DFT results

AlSb, under +0.75% shear between [110] and [001] / PET-OMAD-S (machine-learned potential) / strain energy 0.189 meV atom⁻¹ / τ_shear 0.282 GPa
AcF2I [P-3m1], -0.8% uniaxial strain along [1-100] / rVV10 (remark: without LO-TO splitting) / maximum zone-center phonon frequency (no LO-TO splitting) 327 cm⁻¹